First-principles data

Compound, Symmetry, Case, Theory, Remark, Result
the gas-phase dissociative ionization e⁻ + GeMeEt → GeEt⁺ + CH3 + 2 e⁻, -, -, CCSD(T)//ωB97X-D3(BJ), not checked against measurements, "Eth (thermochemical, 0 K) 9.62 eV"
CCHCHCHCC + O → CCHCCHCC + OH reaction with all species adsorbed on Ru(10-15), -, -, rev-vdW-DF2, "the barrier may be too low, as DFT didn't follow the whole path; the barrier may be far too high, as the path may not begin at the reactant's lowest pose", "TS C···H distance (bond cleavage) 1.79 angstrom; transition-state H–O distance for the bond being formed 1.04 angstrom; imaginary frequency of the transition state (magnitude, rigid slab) 153 cm⁻¹; Bader charge on the adsorbate in the transition state (net) -2.08 e; ZPVE correction to the forward barrier height -0.15 eV"
Cu5As2, Ibam, "r2SCAN structure, axes c < a < b", PBEsol + Boltzmann transport with a constant mean free path, the same calculation in r2SCAN missed its lab check, "ordinary RH at 295 K (H ∥ a, low-field limit, negative if electron-like) 1.38 ×10⁻¹⁰ m³/C; ordinary low-field Hall coefficient RH for B ∥ b at 295 K (negative for electrons) 0.758 ×10⁻¹⁰ m³/C; ordinary Hall coefficient R0 in the low-field limit (T = 295 K, H ∥ c, negative for electrons) 1.25 ×10⁻¹⁰ m³/C; direction-averaged initial slope dρ_H/dB of the ordinary Hall resistivity at 295 K (negative if electron-like) 1.13 ×10⁻¹⁰ m³/C"
wurtzite-structure ZnO, -, "(0001) film, +1% biaxial strain, homogeneous polarization switching via the h-BN-like structure", DFT (LDA), not checked against measurements, polarization switching barrier 214.3 meV per formula unit